{"compound": "ordered Cd₀.₅Zn₀.₅O", "space_group": "P3m1", "system": "biaxial ε∥ = +3%, (0001) plane", "method": "GGA-PBE", "energy relative to the unstrained structure [meV/atom]": 10.36, "average in-plane stress (tensile positive) [GPa]": 3.793}
{"compound": "FeCoPdNi intermetallic", "space_group": "Pmmm", "system": "+3.6% shear deformation between [001] and [100]", "method": "EAM (force field)", "energy relative to the unstrained structure [meV/atom]": 4.173, "shear stress τ [GPa]": 3.023}
{"compound": "PdHg₂Zn intermetallic", "space_group": "Pmm2", "system": "biaxial ε∥ = -1.5%, (001) plane", "method": "optB88-vdW", "remark": "doubtful", "energy relative to the unstrained structure [meV/atom]": 2.060}
{"compound": "LaY2LuO6", "space_group": "Cm", "system": "+1.5% biaxial strain in the (100) plane", "method": "MACE-MPA-0 (machine-learned potential)", "energy relative to the unstrained structure [meV/atom]": 5.150, "average in-plane stress (tensile positive) [GPa]": 3.696}
{"compound": "CoAg₂Cu intermetallic", "space_group": "R3m", "system": "-3% axial strain in the [0001] direction", "method": "PET-OMat-S (machine-learned potential)", "energy relative to the unstrained structure [meV/atom]": 6.038, "axial stress under uniaxial loading (tensile positive) [GPa]": -4.411}
{"compound": "Ga3P2As", "space_group": "P3m1", "system": "-1.6% biaxial strain in the (0001) plane", "method": "GFN1-xTB (tight binding)", "energy relative to the unstrained structure [meV/atom]": 5.451, "average in-plane stress (tensile positive) [GPa]": -2.445}
{"compound": "strontium calcium fluoride Sr₂CaF₆", "space_group": "Immm", "system": "biaxial ε∥ = +3.6%, (001) plane", "method": "PBE+D3", "energy relative to the unstrained structure [meV/atom]": 15.69, "average in-plane stress (tensile positive) [GPa]": 4.337}
{"compound": "lanthanum chromium germanide LaCrGe₃", "space_group": "P6₃/mmc", "system": "biaxial ε∥ = -1.5%, (101̄0) plane", "method": "PET-OMat-S (machine-learned potential)", "energy relative to the unstrained structure [meV/atom]": 5.183, "average in-plane stress (tensile positive) [GPa]": -2.957}
{"compound": "Al₂AsPO₈", "space_group": "I4̄", "system": "biaxial ε∥ = -1.2%, (001) plane", "method": "PET-MAD-S 1.6 (machine-learned potential)", "energy relative to the unstrained structure [meV/atom]": 0.481, "average in-plane stress (tensile positive) [GPa]": -0.374}
{"compound": "YInAl2O6", "space_group": "R32", "system": "-3% biaxial strain in the (0001) plane", "method": "PET-OMAD-S+D3(BJ) (machine-learned potential)", "energy relative to the unstrained structure [meV/atom]": 28.99, "average in-plane stress (tensile positive) [GPa]": -16.48}
{"compound": "TiMo3Al2C2", "space_group": "P3m1", "system": "-1% uniaxial strain along [0001]", "method": "MACE-MPA-0 (machine-learned potential)", "energy relative to the unstrained structure [meV/atom]": 1.037, "axial stress under uniaxial loading (tensile positive) [GPa]": -2.436}
{"compound": "CuPt-ordered In₀.₅Ga₀.₅As", "system": "biaxial ε∥ = +2%, (0001) plane", "method": "GGA-PBE", "energy relative to the unstrained structure [meV/atom]": 7.138, "average in-plane stress (tensile positive) [GPa]": 2.140}
{"compound": "tungsten titanium silicide WTi₃Si₄", "space_group": "Pm", "system": "-0.5% axial strain in the [100] direction", "method": "PET-OMat-S (machine-learned potential)", "energy relative to the unstrained structure [meV/atom]": 0.313, "axial stress under uniaxial loading (tensile positive) [GPa]": -1.427}
{"compound": "barium strontium zirconium oxide BaSrZr₂O₆", "space_group": "Amm2", "system": "-0.5% axial strain in the [001] direction", "method": "GGA-PBEsol", "energy relative to the unstrained structure [meV/atom]": 0.260, "axial stress under uniaxial loading (tensile positive) [GPa]": -1.013}
{"compound": "GeSi₂", "space_group": "P3̄m1", "system": "+3.6% equibiaxial strain in (0001), other strain components zero", "method": "GFN1-xTB (tight binding)", "energy relative to the unstrained structure [meV/atom]": 30.67, "average in-plane stress (tensile positive) [GPa]": 5.272}
{"compound": "sinoite (Si₂N₂O)", "system": "-2% axial strain in the [100] direction", "method": "PET-MAD-S 1.6+D3(BJ) (machine-learned potential)", "energy relative to the unstrained structure [meV/atom]": 3.990, "axial stress under uniaxial loading (tensile positive) [GPa]": -5.402}
{"compound": "tin germanide Sn₄Ge₃", "space_group": "C2/m", "system": "+2.4% equibiaxial strain in (010), other strain components zero", "method": "GGA-PBE", "remark": "doubtful", "energy relative to the unstrained structure [meV/atom]": 7.648}
{"compound": "B₂NP", "space_group": "P3m1", "system": "-0.5% axial strain in the [11̄00] direction", "method": "BLYP", "energy relative to the unstrained structure [meV/atom]": 0.292, "axial stress under uniaxial loading (tensile positive) [GPa]": -1.859}
{"compound": "ideal β-cristobalite SiO₂", "system": "+2% equibiaxial strain in (110), other strain components zero", "method": "GGA-PBE", "energy relative to the unstrained structure [meV/atom]": 13.33, "average in-plane stress (tensile positive) [GPa]": 6.247}
{"compound": "iron cobalt sulfide FeCo₃S₈", "space_group": "R3̄", "system": "biaxial ε∥ = +2%, (0001) plane", "method": "PET-OMat-S (machine-learned potential)", "energy relative to the unstrained structure [meV/atom]": 8.895, "average in-plane stress (tensile positive) [GPa]": 4.984}
{"compound": "MgHgSeTe", "space_group": "R3m", "system": "-4.5% axial strain along [11̄00] at fixed cross-section", "method": "GGA-PBEsol", "energy relative to the unstrained structure [meV/atom]": 13.68, "axial stress under uniaxial loading (tensile positive) [GPa]": -3.215}
{"compound": "Cs₃BrI₂", "space_group": "C2/m", "system": "biaxial ε∥ = +2%, (010) plane", "method": "SevenNet-l3i5+D3(BJ) (machine-learned potential)", "energy relative to the unstrained structure [meV/atom]": 2.267, "average in-plane stress (tensile positive) [GPa]": 0.376}
{"compound": "S", "space_group": "Pbam", "system": "-1% uniaxial strain along [001]", "method": "PBE+D3(BJ)", "remark": "doubtful", "energy relative to the unstrained structure [meV/atom]": 1.924}
{"compound": "titanium niobium nitride Ti₂Nb₃N₅", "space_group": "R3̄m", "system": "biaxial ε∥ = +1%, (112̄0) plane", "method": "MACE-MPA-0 (machine-learned potential)", "energy relative to the unstrained structure [meV/atom]": 2.810, "average in-plane stress (tensile positive) [GPa]": 4.293}
{"compound": "SnSiO4", "space_group": "Cmmm", "system": "-1.5% biaxial strain in the (001) plane, other dimensions held", "method": "PET-MAD-S 1.6 (machine-learned potential)", "energy relative to the unstrained structure [meV/atom]": 8.073, "average in-plane stress (tensile positive) [GPa]": -9.097}
{"compound": "cesium potassium platinum fluoride CsKPtF₆", "space_group": "F4̄3m", "system": "+2% axial strain in the [111] direction", "method": "GGA-PBEsol", "energy relative to the unstrained structure [meV/atom]": 0.026, "axial stress under uniaxial loading (tensile positive) [GPa]": 0.184}
{"compound": "Co4GeSi3", "space_group": "P21", "system": "+3.6% uniaxial strain along [010], other dimensions held", "method": "GFN1-xTB (tight binding)", "energy relative to the unstrained structure [meV/atom]": 11.52, "axial stress under uniaxial loading (tensile positive) [GPa]": 7.761}
{"compound": "WMoS₂Se₂", "space_group": "Pm", "system": "biaxial ε∥ = +3%, (001) plane", "method": "GFN1-xTB (tight binding)", "remark": "doubtful: it relaxed to a cell whose proportions differ from the given one's by over 8%", "energy relative to the unstrained structure [meV/atom]": 18.70, "average in-plane stress (tensile positive) [GPa]": 5.212}
{"compound": "CuAu-ordered GaSb₀.₅As₀.₅", "space_group": "P4̄m2", "system": "biaxial ε∥ = -1.6%, (100) plane", "method": "GGA-PBEsol", "energy relative to the unstrained structure [meV/atom]": 5.290, "average in-plane stress (tensile positive) [GPa]": -2.050}
{"compound": "V2WMoS8", "space_group": "Pmm2", "system": "-0.75% biaxial strain in the (010) plane", "method": "PBE+D3(BJ)", "energy relative to the unstrained structure [meV/atom]": 1.710, "average in-plane stress (tensile positive) [GPa]": -1.935}
{"compound": "zinc blende InP", "space_group": "F4̄3m", "system": "biaxial ε∥ = -1%, (001) plane", "method": "GFN1-xTB (tight binding)", "energy relative to the unstrained structure [meV/atom]": 1.296, "average in-plane stress (tensile positive) [GPa]": -0.786}
{"compound": "CSi₅N₈", "space_group": "I4̄", "system": "-0.5% axial strain in the [001] direction", "method": "GGA-PBEsol", "energy relative to the unstrained structure [meV/atom]": 0.201, "axial stress under uniaxial loading (tensile positive) [GPa]": -1.398}